Calculated properties

## tetragonal CrPd₉Bi₂ (P4/mmm, no. 123)
DFT (r2SCAN) results
3d-projected electron count per Cr site in the occupied bands: 4.8
band center ε_3d − EF of occupied Cr states: -1.54 eV
4d-projected electron count per Pd site in the occupied bands: 9.4
band center ε_4d − EF of occupied Pd states: -2.70 eV
6s-projected electron count per Bi site in the occupied bands: 1.7
band center ε_6s − EF of occupied Bi states: -11.29 eV

## AlB2-type ZrB₂
DFT (r2SCAN) results
4d-projected electron count per Zr site in the occupied bands: 2.9
band center ε_4d − EF of occupied Zr states: -3.74 eV
2p-projected electron count per B site in the occupied bands: 2.5
band center ε_2p − EF of occupied B states: -4.84 eV

## rhombohedral Sc₈C₃ON₃ (R3̄m, no. 166)
DFT (r2SCAN) results
2p-projected electron count per N site in the occupied bands: 4.3
band center ε_2p − EF of occupied N states: -2.87 eV

## triclinic C₁₃H₁₄AgClN₂O₄S₂ (P1̄, no. 2)
r²SCAN+rVV10 results
3p-projected electron count per Cl site in the occupied bands: 1.4
VBM-referenced center of mass of the occupied Cl 3p partial DOS: -8.44 eV